{"formula": "a single Ti adatom on Ru(0001) under 1.5% of biaxial tension", "xc": "transition-state theory on PBEsol with r2SCAN+rVV10's prefactor", "remark": "not checked against measurements", "hop frequency per pathway in the easiest direction at 25 °C [s⁻¹]": 1.6e+06, "hop frequency per pathway in the easiest direction at 100 °C [s⁻¹]": 3.1e+07, "hop frequency per pathway in the easiest direction at 250 °C [s⁻¹]": 9.2e+08, "hop frequency per pathway in the easiest direction at 400 °C [s⁻¹]": 6e+09}
{"formula": "monoclinic gallium(III) oxide", "case": "beryllium incorporated on the gallium sublattice (Be(Ga)), on the Ga site with 4 O neighbours at a mean 1.84 Å, net spin 1 μB at charge 0 and 0 μB at charge -1", "xc": "HISS", "remark": "the host also self-traps holes; from an extrapolated curve; such barriers missed their lab check, and real ones can be far lower", "classical h⁺ capture barrier (CCD curve crossing, q_initial = -1) [eV]": 0.01}